LDA run on iridium beryllium silicide Ir2BeSi in Fm-3m, cubic finished: mass density = 15.14 g/cc, Fermi-level density of states = 0.29 per eV per atom
r2SCAN+rVV10 run on BeC2K2O6 in C2/c, monoclinic finished: net magnetic moment μ = 0.00 μB per atom
r2SCAN+U run on HMnO4P in Cc, monoclinic finished: mass density = 3.30 g/cc, E_hull (compound itself excluded from the hull) = 2 meV atom⁻¹
r²SCAN run on sodium titanium antimonide NaTiSb in P4/nmm, tetragonal finished: average volume per atom = 24.9 Å3/atom